First-principles data

## germanium impurity at the (10-11)[1-210] symmetric tilt boundary in hexagonal close-packed ruthenium, replacing ruthenium 1.9 Å from the grain-boundary plane, one solute atom for every 0.66 nm²
r2SCAN meta-GGA results
remark: this method missed its lab check
segregation energy from a substitutional site in bulk Ru (negative if bound): -0.12 eV